Computed values

formula	space group	system	method	remark	result
HfSn₂O₄	P4₂/mbc	(1 0 0) facet	r2SCAN	-	surface formation energy 0.32 J/m²
SnGe	F4̄3m	-	r2SCAN+rVV10	-	K_0 57 GPa
Sc₂Zr₂GeO₆(BO₃)₂	C2	-	r2SCAN	-	shear elastic modulus 95 GPa; Young's modulus of elasticity 247 GPa
Mg₅Ga₆O₁₄	P1̄	-	a fit to the RPA's screening (on r2SCAN's bands)	-	inverse screening length 1.45 Å⁻¹
Fe3Se	P4/nmm	-	r2SCAN	the magnetic order is undecided	magnetic moment 2.06 μB per atom
AlWSi₂ON₄F	R3m	-	r2SCAN	-	heat of formation -1.77 eV atom⁻¹
NaInTe₂	I4/mcm	-	r2SCAN+rVV10	without LO-TO splitting	top zone-centre optical mode 194 cm⁻¹
SiS₂F₁₂	R3̄	-	HSE06	-	calculated direct band gap 7.15 eV